When Zn substituting for Al (next to 4 Al, 2 Nb and 6 Ti) in Ti2NbAl3 (Cmmm) (1 in 18) is calculated with HSE06, the electronic DOS in a window of about ±0.4 eV centered on the Fermi energy is 0.480 states/eV per atom.